Calculated properties

Formula, System, Functional, Remark, Result
gaseous SeH(NHMe), name: hydrido(methylamido)selenium, ωB97X-D3(BJ), -, zero-point energy 1.712 eV; lowest harmonic frequency 228 cm^-1; highest harmonic frequency 3593 cm^-1
gaseous BCl(NH3)⁺, "doublet, cation of: amminechloroboron", ωB97X-D3(BJ), -, zero-point energy 1.183 eV; lowest harmonic frequency 39 cm^-1; highest harmonic frequency 3472 cm^-1
gaseous LiCl⁻, "doublet, anion of: lithium chloride", ωB97X-D3(BJ), -, zero-point energy 0.032 eV; harmonic frequency ωe 513 cm^-1
gaseous AlOI⁻, "doublet, anion of: iodooxoaluminium", ωB97X-D3(BJ), -, zero-point energy 0.088 eV
gaseous SbMe2, name: dimethylantimony, ωB97X-D3(BJ), -, zero-point energy 1.964 eV
gaseous Te(SiH3)2⁺, "doublet, cation of: bis(silyl)tellurium", ωB97X-D3(BJ), -, zero-point energy 1.384 eV
gaseous PO2I⁻, "doublet, anion of: iododioxophosphorus", ωB97X-D3(BJ), -, zero-point energy 0.218 eV
gaseous WOF4, name: tetrafluorooxotungsten, ωB97X-D3(BJ), -, zero-point energy 0.353 eV; lowest harmonic frequency 96 cm^-1; highest harmonic frequency 1126 cm^-1
gaseous CuCl(thf)⁺, "doublet, cation of: chloro(tetrahydrofuran)copper", ωB97X-D3(BJ), -, zero-point energy 3.296 eV
gaseous OsCl3, name: osmium trichloride, ωB97X-D3(BJ), -, zero-point energy 0.094 eV
gaseous ZrCl3(OMe), name: trichloro(methoxo)zirconium, ωB97X-D3(BJ), -, zero-point energy 1.244 eV
gaseous CrO(OH)⁻, "quintet, anion of: hydroxooxochromium", ωB97X-D3(BJ), -, zero-point energy 0.393 eV
gaseous HfBr⁻, "triplet, anion of: hafnium monobromide", ωB97X-D3(BJ), -, zero-point energy 0.012 eV; harmonic frequency ωe 187 cm^-1
gaseous MoO2(NH2)⁺, "singlet, cation of: amidodioxomolybdenum", ωB97X-D3(BJ), -, zero-point energy 0.896 eV; lowest harmonic frequency 221 cm^-1; highest harmonic frequency 3595 cm^-1
gaseous AgMe⁻, "doublet, anion of: methylsilver", ωB97X-D3(BJ), -, zero-point energy 0.908 eV; lowest harmonic frequency 404 cm^-1; highest harmonic frequency 3086 cm^-1
gaseous RhH(PF3)4, name: hydridotetrakis(trifluorophosphine)rhodium, ωB97X-D3(BJ), -, zero-point energy 1.394 eV
gaseous BF2Br⁻, "doublet, anion of: bromodifluoroborane", ωB97X-D3(BJ), the ion is at best metastable, zero-point energy 0.222 eV
gaseous BeMe2, name: dimethylberyllium, ωB97X-D3(BJ), -, zero-point energy 1.960 eV
gaseous GaMe(nBu)⁺, "singlet, cation of: butyl(methyl)gallium", ωB97X-D3(BJ), -, zero-point energy 4.338 eV
gaseous IrCp(CO)(N2)⁺, "doublet, cation of: carbonyl(cyclopentadienyl)(dinitrogen)iridium", ωB97X-D3(BJ), -, zero-point energy 2.786 eV
gaseous HfCp2Cl⁻, "singlet, anion of: chlorobis(cyclopentadienyl)hafnium", ωB97X-D3(BJ), -, zero-point energy 4.557 eV
gaseous WO2(OMe)2⁺, "doublet, cation of: dimethoxodioxotungsten", ωB97X-D3(BJ), -, zero-point energy 2.450 eV
gaseous InFBr, name: bromofluoroindium, ωB97X-D3(BJ), -, zero-point energy 0.057 eV
gaseous Si(iBu)Cl3, name: trichloro(isobutyl)silane, ωB97X-D3(BJ), -, zero-point energy 3.517 eV
gaseous AlMe2F⁺, "doublet, cation of: fluorodimethylaluminium", ωB97X-D3(BJ), -, zero-point energy 1.956 eV
gaseous ZrF(OH)2⁻, "singlet, anion of: fluorodihydroxozirconium", ωB97X-D3(BJ), -, zero-point energy 0.681 eV; lowest harmonic frequency 87 cm^-1; highest harmonic frequency 4002 cm^-1
gaseous LiCl⁺, "doublet, cation of: lithium chloride", ωB97X-D3(BJ), -, zero-point energy 0.021 eV; harmonic frequency ωe 331 cm^-1
gaseous BH3⁺, "doublet, cation of: borane", ωB97X-D3(BJ), -, zero-point energy 0.586 eV
gaseous MnF3, name: manganese trifluoride, ωB97X-D3(BJ), -, zero-point energy 0.169 eV
gaseous Ge(NMe2)3⁻, "singlet, anion of: tris(dimethylamido)germanium", ωB97X-D3(BJ), -, zero-point energy 6.638 eV
gaseous InCl2(Me-amd), "name: dichloro(N,N'-dimethylacetamidinato)indium", ωB97X-D3(BJ), -, zero-point energy 3.662 eV
gaseous Si(iBu)F2⁺, "singlet, cation of: difluoro(isobutyl)silicon", ωB97X-D3(BJ), -, zero-point energy 3.517 eV